According to r2SCAN, Ti substitution for Al at the (112)[1-10] symmetric tilt GB in CuAl2 (θ phase) (area per solute atom of 0.83 nm²) (remark: not checked against measurements) has a segregation energy from a substitutional site in bulk CuAl2 (negative if bound) (most stable site) of -0.44 eV.
According to r2SCAN, Mn substituting for Cu at the coincidence interface of Al-terminated θ-CuAl2(001) with O-terminated α-quartz SiO2(0001) (solute at an Cu site, 2.1 Å from the interface plane, 1.08 nm² of interface per solute atom, matching 3:5 surface unit cells, rotated 15°, SiO2 at 3.5% and -0.4% strain) (remark: not checked against measurements; an idealized interface, with no sites tried inside the SiO2; the partner has distorted) has a segregation energy from a substitutional site in bulk CuAl2 (negative if bound) of -0.04 eV.